Simulation summary

## VCu2 (P6/mmm, #191)
MS2 results
mean density of states in a window of roughly ±0.2 eV centred on EF: 0.372 states/eV per atom
average electron speed at the Fermi level: 3.907 10⁵ m/s

## MgZn2In2O6 (R3m), +1% biaxial strain in the (11-20) plane
MACE-MPA-0 (machine-learned potential) results
strain energy Es: 1.368 meV/atom
average of the two in-plane principal stresses (tension taken as positive): 1.660 GPa